Calculated properties

Calculations on a neutral missing Sb atom in LiMnSb (P4/nmm, No. 129) (vs. pure elements, 24 atoms/cell) with PET-OMat-S (machine-learned potential) yield an E_f of 2.80 eV.